Compound & Space group & System & Method & Remark & Surface energy [J/m2] \\
\hline
LiBi & P4/mmm & (110) surface, 4.7 Å film & r²SCAN & doubtful: it includes the strain energy of another functional's geometry & 0.38 \\
orthorhombic W$_2$MoSi$_6$ & C222, #21 & (0 0 1) surface plane, 6.6 Å thick layer & PBE & doubtful: it includes the strain energy of another functional's geometry & 2.06 \\
orthorhombic ordered Ta$_{0.5}$Nb$_{0.5}$ & Cmmm, #65 & (0 1 0) surface plane, 18.6 Å thick layer & PBE & doubtful: it includes the strain energy of another functional's geometry & 2.21 \\
trigonal InGa$_2$PAs$_2$ & P3m1, #156 & (11-20) surface plane, 8.1 Å thick layer & r²SCAN & doubtful: it includes the strain energy of another functional's geometry & 0.61 \\
orthorhombic AuInAsCl & Pmn2$_1$, #31 & (1 0 0) surface plane, 8.1 Å thick layer & PBE & - & -0.01 \\
hexagonal BaSn$_3$ & P6$_3$/mmc, #194 & (0001) surface plane, 10.8 Å thick layer & PBEsol & - & 0.41 \\
tetragonal CaCo$_2$As$_2$ & I4/mmm, #139 & (1 0 1) surface plane, 3.7 Å thick layer & PBE & - & 0.94 \\
orthorhombic WGeSi & Cmmm, #65 & (1 0 0) surface plane, 7.0 Å thick layer & MACE-MPA-0 (machine-learned potential) & - & 1.50 \\